Simulation summary

## Ba2CaMgAl2F14(100) surface (space group C2/c), top layer F, then Ba
r2SCAN results
surface energy: 0.64 J/m²

## CaPdPb(10-10) surface (space group P-62m), top layer Ca, then Pd
r2SCAN results
surface energy: 0.88 J/m²

## Ta3Si(110) surface (space group P42/n), top layer Ta, then Ta and TaSi
r2SCAN results
surface energy: 2.43 J/m²

## C7H7KO6S(010) surface (space group P-1), top layer H, then O
r2SCAN+rVV10 results
surface energy: 0.18 J/m²

## AgNTe2(110) surface (space group Cmmm), top layer half a layer of Te, then Ag, pattern: 2 of 2 that end so
r2SCAN+rVV10 results
surface energy: 0.35 J/m²

## hafnium triselenide (HfSe3) (space group Cmcm), (130) facet, top layer Se, then Se (out of HfSe), Hf (out of HfSe), Se and Se
r2SCAN+rVV10 results
surface energy: 0.36 J/m²

## Y6Si2TeSe3(001) surface (space group C2/m), top layer half a layer of Te, then Y
r2SCAN+rVV10 results
surface energy: 1.10 J/m²

## tungsten trioxide (WO3) (space group P-421m), (100) facet, top layer half a layer of O, then half a layer of O and W
r2SCAN results
surface energy: 0.89 J/m²